Q: What does HSE06 give for Nb3TaCd4O14 (R-3m)?
A: The calculated least direct gap is 4.02 eV.